DFT results

wurtzite-type AlN with scandium substituted on 25% of the cation sites, (0001) monodomain film, in-plane biaxial strain +2%, a single quasi-random Al36Sc12N48 configuration
functional: PBEsol
remark: not checked against measurements
piezoelectric modulus d33,f of a laterally clamped film along the surface normal: 17.95 pm/V

an isolated pair of neutral N and Al atoms, lowest electronic state found, classical scattering by the repulsive part of the potential, by centre-of-mass energy
functional: scalar-relativistic ωB97M-V
remark: not checked against measurements
diffusion cross section at 100 eV: 1.84 Å²
diffusion cross section at 300 eV: 0.921 Å²
diffusion cross section at 1000 eV: 0.391 Å²
diffusion cross section at 3000 eV: 0.146 Å²

amorphous In-Ga-Zn oxide (In:Ga:Zn = 2:2:1), O atom (bonded to 3 In and 1 Ga; 3.00 Å from the defect) at interstitial H (charge +1; as a hydroxyl; nearest metals In at 2.5 Å, In at 2.7 Å, In at 2.7 Å, In at 2.7 Å and Zn at 2.7 Å)
functional: r2SCAN
remark: such values missed their lab check; a learned potential made the glass; includes a lasting rearrangement of the glass
C_Q (e²qQ/h) of ¹⁷O: -0.59 MHz
electric field gradient asymmetry parameter: 0.57

reaction Sc(CH3NC(CH3)NCH2)Cp2* → ScCp2* + CH3NC(CH3)NCH2* on Al/Sc-terminated Al3Sc(111)
functional: r2SCAN+rVV10//rev-vdW-DF2
remark: the same calculation in rev-vdW-DF2 missed its lab check; the barrier may be far too high, as the path may not begin at the reactant's lowest pose
activation barrier relative to the adsorbed reactant: 0.44 eV